rev-vdW-DF2 predicts that PtSSe (space group P-3m1) has a computed band gap of 0.0 eV.
In experiments on Pd2Sn (Pnma), the band gap is 0 eV (C37, a metal, no gap). HSE06 gives Pd2Sn (space group Pnma) a computed band gap of 0.0 eV.
AM05 predicts that the (100) facet of In4AlP3Sb2 (space group I-4m2) (4.3 Å film) (remark: doubtful: it includes the strain energy of another functional's geometry) has a surface energy of 0.5 J/m².
PBEsol gives the (100) surface of MgC2 (space group P42/mnm) (7.8 Å film) a surface energy of 1.2 J/m².
PBEsol predicts that Ba3Ga2 (space group C2/c) has an elastic Debye temperature of 132.4 K.
PET-OMat-S+D3(BJ) (machine-learned potential) gives YScAlInN4 (space group P2/m) an energy of formation of -1.2 eV per atom.
r²SCAN predicts that the (100) facet of YAu2Al2 (space group I4/mmm) (6.1 Å film) has a density of states within about 0.2 eV of the Fermi level of 0.648 states/eV per atom.
r²SCAN gives the (110) facet of Co4Pt5Cu (space group P4/mmm) (7.6 Å film) a density of states within about 0.2 eV of the Fermi level of 0.828 states/eV per atom, a spin polarisation near the Fermi level of -49.55 % and a largest spin moment on one atom of 2.270 μB.
SevenNet-l3i5 (machine-learned potential) predicts that the (10-10) facet of NaRhS2 (space group P-3m1) (9.3 Å film) has a surface energy of 0.6 J/m².
MACE-MPA-0 (machine-learned potential) gives V_K[0] (6-fold site) in K3Cu2O4 (space group Cmcm) (36-atom cell, from the pure elements) a defect formation energy of 1.7 eV.
PBEsol predicts that Ru4CuAl5 (space group P4/mmm) has a bulk modulus of 196 GPa.
BEEF-vdW gives a (11-20) film of La2Zr3Zn2 (about 8 Å thick (on the ordered crystal's own axes)) a density of states within about 0.2 eV of the Fermi level of 1.188 states/eV per atom.
PBEsol gives a neutral Sn-on-In antisite in InNiSn (space group F-43m) (24-atom cell, from the pure elements) a defect formation energy of -0.1 eV.
PBEsol predicts that Sn_Ir in CuIrS2 (space group P21/m) (1 in 8) has a computed widest gap near the Fermi level of 0.619 eV and a computed gap between filled and empty levels of 0.000 eV.
PBEsol predicts that K2TlCl3 (space group Immm) has a volume of 31 Å³ per atom.
r²SCAN predicts that YAu2Ga2 (space group P4/nmm) has a density of states within about 0.2 eV of the Fermi level of 0.433 states/eV per atom.
PBEsol gives V_Al[0] (site 1 of 2) in defect chalcopyrite cadmium thioaluminate (space group I-4) (35-atom cell, from the pure elements) a defect formation energy of 5.6 eV.
PBEsol+DMFT predicts that ZrPtNi4 (space group F-43m) has a largest lasting moment of a d shell in the paramagnet of 0.160 μB, a largest instantaneous moment of a d shell of 1.026 μB and a mass enhancement of the quasiparticles of 1.576.
r2SCAN+rVV10 predicts that a neutral Zn-on-Bi antisite (4-fold site) in Ca2MgZnBi4 (space group I-4m2) (32-atom cell) (remark: doubtful) has a density of states within about 0.4 eV of the Fermi level of 0.248 states/eV per atom.
HSE06 predicts that a neutral Ni-on-Cu antisite in LaYNiCu (space group Amm2) (24-atom cell) has a density of states within about 0.4 eV of the Fermi level of 0.659 states/eV per atom.
LDA predicts that Cu_Au in Co2AuS4 (space group I41/amd) (1 in 4) has a density of states within about 0.4 eV of the Fermi level of 0.499 states/eV per atom.
LDA (VWN) predicts that the (110) facet of TaPd (space group P4/mmm) (9.8 Å film) has a density of states within about 0.2 eV of the Fermi level of 0.977 states/eV per atom.
PBEsol gives V_Sn[0] (site 1 of 2) in Sn4BiTe5 (space group R-3m) (30-atom cell, from the pure elements) (remark: doubtful: it relaxed to a cell whose proportions differ from the given one's by over 8%) a defect formation energy of -0.3 eV.
mBEEF gives S_Se[0] (site 2 of 6) in NbMo3S2Se6 (space group Cm) (24-atom cell) a density of states within about 0.4 eV of the Fermi level of 0.299 states/eV per atom.
PBEsol predicts that YbIr2 (space group Fd-3m) has a density of states within about 0.4 eV of the Fermi level of 0.872 states/eV per atom.
r²SCAN predicts that Pd_Au[0] in Sc4PdAu2Ga (space group R-3m) (32-atom cell) has a density of states within about 0.4 eV of the Fermi level of 0.638 states/eV per atom.
r²SCAN gives the (001) facet of vanadium(III) oxyfluoride (space group P41212) (6.1 Å film) an electron affinity of 3.7 eV.
HSE06 gives N_O in BaBe2ZnB2O6F2 (space group P-3) (16.7% N) a lattice constant a of 4.583 Å, a lattice constant c of 8.121 Å, a mean distance from the doped site to its nearest neighbour of 1.454 Å and a change in volume per atom of 5.083 %.
PBEsol gives V_N[0] (site 5 of 6) in Zr4TiNbN6 (space group P3m1) (48-atom cell, from the pure elements) a defect formation energy of 2.4 eV.
PET-OMat-S (machine-learned potential) predicts that the (11-20) surface of Ru3Ir3Co (space group R3m) (4.0 Å film) has a surface energy of 2.8 J/m².
BEEF-vdW gives Hf3Ti5Co4Au4 (space group Cm) (remark: doubtful: it includes the strain energy of another functional's geometry) an energy of mixing from Hf2CoAu and Ti2CoAu in the P21/m structure of 20.78 meV/atom.
r²SCAN predicts that P_O in aluminum vanadate (space group F-43m) (1 in 16) has a net spin moment of the cell of 1 μB and a largest spin moment on one atom of 0.460 μB.